Computed values

| formula | space group | method | computed bandgap energy [eV] |
|---|---|---|---|
| PdCaF₆ | Fm3̄m, cubic | HSE06 hybrid DFT | 4.4 |